{"formula": "AlN(10-10), with one NH2 on each top Al and one H on each top N", "case": "band of the wag of CH2 bonded to C and N (2 modes per cell) at the reacting site after the step N-H* + Hf(NEtMe)4 → N-Hf(NEtMe)3* + HNEtMe, 0.9 nm² cell", "xc": "DFT (PBEsol)", "remark": "not checked against measurements; the product may have lower forms", "per-cell infrared absorption intensity for light polarized normal to the surface [km/mol]": 0.2}
{"formula": "RuCp2 adsorbed on bare monoclinic HfO2(001)", "case": "intact molecule, surface coverage 0.95 nm^-2", "xc": "ωB97M-V//r2SCAN+rVV10", "remark": "not checked against measurements; the surface is metastable, as it has a lower form; a bond of the surface opens", "E_slab+ads − E_slab − E_ads,free [eV]": -1.26}
{"formula": "the aqueous cleavage of the Si-H bond of Si(OSiH3)(SiH3)(OH)-H (a cluster model of silicon with oxygen) by OH⁻", "case": "3 further explicit waters, etchant at 1 mol/L, associative path", "xc": "ωB97M-V/C-PCM//B3LYP-D4", "remark": "this method missed its lab check", "G_rel of the reactant complex (RC) at 25 °C, with the infinitely separated reactants set to zero [kJ/mol]": -15.1, "ΔG‡(TS1) relative to separated reactants (Si–O formation + 2 H transfers, 25 °C) [kJ/mol]": 24.9, "Gibbs energy change from the separated reactants to the first intermediate (adduct) at 25 °C [kJ/mol]": -4.6, "Gibbs energy of the Si–H cleavage transition state (TS2) at 25 °C measured from the reactants at infinite separation [kJ/mol]": 20.5, "G(INT2) − G(separated reactants) at 25 °C (bond broken, new group on the center) [kJ/mol]": 1.9, "ΔG of the product complex vs. separated reactants (25 °C) [kJ/mol]": -107.7}
{"formula": "gas-phase reaction PEt2 → PEt + Et", "xc": "CCSD(T)//PBE0-D3(BJ)", "bond strength as the dissociation enthalpy at T = 298 K [kJ/mol]": 270.6}
{"formula": "InGaZnO4 (amorphous, low density, 5.24 g/cm³)", "case": "O atom (bonded to 1 In, 1 Ga and 1 Zn; 3.53 Å from the defect) at an O vacancy (charge 0; the missing O was bonded to 1 In, 1 Ga and 1 Zn; nearest metals In at 1.4 Å, Ga at 1.4 Å, Zn at 2.6 Å, Zn at 3.4 Å and Zn at 3.5 Å)", "xc": "r2SCAN meta-GGA", "remark": "such values missed their lab check; a learned potential made the glass", "C_Q(¹⁷O) [MHz]": 4.96, "EFG asymmetry parameter η": 0.17}
{"formula": "Cl-terminated Si(110)", "case": "reaction GeH2(g) + Cl* → GeH2Cl* (insertion in a surface bond) at a surface Si atom, cell cross-section 1.25 nm² parallel to the surface", "xc": "transition-state theory on r2SCAN+rVV10", "remark": "not checked against measurements; includes the strain of a crowded layer", "log10(k/s⁻¹) from the adsorbed state at 800 °C": 8.3, "log10(k/s⁻¹) from the adsorbed state at 1000 °C": 8.7}
{"formula": "N2H4 adsorbate on Mo(111)", "xc": "RPBE//rev-vdW-DF2", "remark": "the same calculation in rev-vdW-DF2 missed its lab check", "chemisorption or physisorption energy (negative if bound) [eV]": -0.70, "formation energy w.r.t. NH3(g) + H2(g) [eV]": 1.31}
{"formula": "gas-phase dissociative electron attachment e⁻ + EtCHO → CH2CH2CHO⁻ + H", "case": "parent molecule: propanal", "xc": "PBE0-D3(BJ)//ωB97X-D3(BJ)", "remark": "not checked against measurements", "thermochemical threshold at 0 K [eV]": 3.55}
{"formula": "anatase TiO2 supercell of 16 formula units with 1 Al substituting for Ti and 1 Cl for O", "case": "relaxed to zero stress, lowest-energy configuration sampled, SG P1, axes as in ideal anatase, a ≤ b", "xc": "r2SCAN+rVV10", "remark": "this method missed its lab check; the cell is polar, so this may be a frozen ferroelectric's response", "soft TO mode frequency for E ∥ a [cm^-1]": 274, "soft-mode wavenumber along b [cm^-1]": 46, "frequency of the c-polarised soft phonon [cm^-1]": 46, "soft-mode dielectric strength normalised to the sum over all polar phonons (E ∥ a)": 0.23, "soft-mode fraction of the ionic dielectric constant along b": 0.23, "c-axis soft-mode contribution normalized to the c-axis ionic dielectric constant": 0.15}
{"formula": "gas-phase abstraction Co(tmeda)Cl2 + CH3 → Co(CH3N(CH3)CH2CHN(CH3)CH3)Cl2 + CH4", "case": "tmeda: tetramethylethylenediamine", "xc": "transition-state theory with Eckart tunneling on ωB97M-V//ωB97X-D3(BJ)", "remark": "not checked against measurements; spin-contaminated", "log10 rate constant (cm3 molecule-1 s-1, 100 °C, high-P limit)": -18.4, "log10 rate constant (cm3 molecule-1 s-1, 200 °C, high-P limit)": -17.5, "log10 rate constant (cm3 molecule-1 s-1, 300 °C, high-P limit)": -16.8, "log10 rate constant (cm3 molecule-1 s-1, 400 °C, high-P limit)": -16.3}
{"formula": "SnF4(001)", "case": "reaction Sn* + F* + HI(g) → SnI* + HF(g) at a top Sn atom (originally bonded to 6 F), simulation cell with a 1.65 nm² cross-section parallel to the surface", "xc": "ωB97M-V//r2SCAN+rVV10", "remark": "not checked against measurements", "ligand-uptake reaction energy [eV]": -0.71}
{"formula": "MgO", "sg": "Fm-3m", "case": "N on O's site, charge +1, 2 unpaired electrons, no free-carrier scattering, 1e20 defects/cm³", "xc": "HSE06 (partly with r2SCAN force constants) + T-matrix and Boltzmann transport", "remark": "the same calculation in r2SCAN missed its lab check on dopants that give free carriers; the defect's scattering is probably a little low; leaves out scattering by the defect's spin or reorientation", "phonon thermal conductivity degradation (T = 300 K) [%]": 24, "excess thermal resistivity at 300 K [m K/kW]": 5.7}
{"formula": "reaction [Ru(H2O)6]³⁺ + C2H6O2 ⇌ [Ru(C2H6O2)(H2O)4]³⁺ + 2 H2O in aqueous solution", "case": "ligand, in any protonation state: ethylene glycol", "xc": "PBE0-D3(BJ)/SMD//B3LYP-D4 with 12 explicit outer waters", "remark": "the same calculation in ωB97M-V/SMD missed its lab check; the method's mean absolute error on like measurements is 2.2 log units", "log₁₀ K_bind (25 °C)": 1.6}
{"formula": "3C-SiC", "case": "vacancy-assisted diffusion of substitutional Ge on Si sites, path: the lowest for long-range travel, charge 0", "xc": "r2SCAN meta-GGA", "remark": "not checked against measurements", "lowest principal value of the migration dipole tensor, P_saddle − ⟨P_ground⟩ with the ground state averaged over its orientations (positive when it dilates the lattice) [eV]": 4.2, "intermediate principal value of the saddle-point elastic dipole tensor relative to the orientation-averaged ground state (positive = expansive) [eV]": 11.6, "largest principal value of the saddle-point elastic dipole tensor relative to the orientationally averaged ground-state dipole tensor (positive for lattice expansion) [eV]": 29.8}
{"formula": "HI* dissociation to H* and I* on the Al/Rh-terminated RhAl(110) surface", "xc": "rev-vdW-DF2", "remark": "not checked against measurements", "reaction energy with each species adsorbed separately [eV]": -1.85}
{"formula": "non-crystalline La2O3", "case": "one H2O molecule", "xc": "r2SCAN on r2SCAN+rVV10 geometries", "remark": "not checked against measurements; a learned potential made the glass; for the intact gas, which may also react with the glass; in some cells a structure isn't fully relaxed, or the energy may include a settling of the glass", "solution energy E_sol at the lowest-energy site (gas-phase reference, negative = bound, median over 4 simulation cells) [eV]": -0.88}
{"formula": "SrTiO3 perovskite", "case": "(001) epitaxial film at a biaxial misfit strain of -1%, I4cm phase", "xc": "r2SCAN+rVV10", "remark": "not checked against measurements", "CN_eff(Ti)": 5.9, "Δr_max(Ti) from the ideal site [Å]": 0.07, "Δr_max(O) from the ideal site [Å]": 0.18}
{"formula": "Co(0001) bearing 1.2 terrace I per nm²", "case": "etch step *CoI + *I → CoI2(g) (the Co is an adatom, and takes I from the terrace), simulation cell with a 0.84 nm² cross-section parallel to the surface", "xc": "r2SCAN+rVV10", "interatomic Co-I distance in the activated complex (bond made by the reaction) [Å]": 3.20, "Co-I interatomic distance at the saddle point, shorter of two bonds the reaction breaks [Å]": 2.71, "Co-I interatomic distance at the saddle point, longer of two bonds the reaction breaks [Å]": 2.72, "minimum possible magnitude of the TS imaginary frequency [cm^-1]": 47}
{"formula": "a free-standing (-201) film of 8 cation layers cut from β (C2/m) Ga2O3", "case": "indexed on a 12.2 × 3.0 × 5.8 Å cell, bare", "xc": "r2SCAN+rVV10", "remark": "not checked against measurements; the k-mesh can miss a band edge", "Eea relative to the bulk conduction-band edge (mean of both sides) [eV]": 5.40}
{"formula": "InP", "case": "P-site vacancy (V_P), net magnetization 1 μB (q = 0), 0 μB (q = -1)", "xc": "DD-r2SCAN", "remark": "one charge is never the lowest (negative U); such values missed their lab check", "Eem^vert (e⁻ capture, initial q = 0) [eV]": 0.08, "vertical defect-to-conduction-band transition energy, initial charge -1 [eV]": 0.88, "vertical luminescence energy for valence-band hole capture, initial defect charge -1 [eV]": 0.60, "vertical photoionization energy for hole emission from charge state 0 [eV]": 1.40}
{"formula": "the gas-phase dissociative ionization e⁻ + Se(OH)(OMe) → Se(OMe) + OH⁺ + 2 e⁻", "xc": "PBE0-D3(BJ)//ωB97X-D3(BJ)", "remark": "not checked against measurements", "thermochemical threshold at 0 K [eV]": 15.75}
{"formula": "Ge DB (Ge_2Si back-bonded) near SiO2/relaxed Si0.25Ge0.75(001)", "case": "0.5 Å into the Si0.25Ge0.75 from interface 2, total charge +1, reaction: Ge-H + H in a bond of the channel → bare Ge + H2", "xc": "r2SCAN + harmonic transition-state theory", "remark": "one path at one site in one model; the reactants have a lower arrangement; only H's modes are counted; no tunnelling; the same calculation in HSE06 missed its lab check", "H/D KIE for the forward step at 125 °C": 1.9, "H/D KIE for the forward step at 400 °C": 1.6}
{"formula": "Al-terminated Al3Ti(110) surface with one Al atom at 4.0 Å depth replaced by F", "xc": "BEEF-vdW on rescaled rev-vdW-DF2 geometries", "remark": "the same calculation in rev-vdW-DF2 missed its lab check on pure metals", "F-for-Al substitutional energy with μ(F) = E(HF, gas) − ½E(H2, gas) and μ(Al) = E(solid Al) per atom [eV]": 1.74}
{"formula": "CH3F adsorbed on the Co/Si termination of CoSi(100)", "xc": "detailed balance with unit sticking on r2SCAN+rVV10//rev-vdW-DF2", "remark": "the same calculation in rev-vdW-DF2 missed its lab check on binding energies; the slab's lower magnetic state isn't used", "log10 of the thermal desorption rate constant k_des in s⁻¹ at 200 °C": 10.2, "log10 of the thermal desorption rate constant k_des in s⁻¹ at 300 °C": 10.9, "log10 of the thermal desorption rate constant k_des in s⁻¹ at 400 °C": 11.4}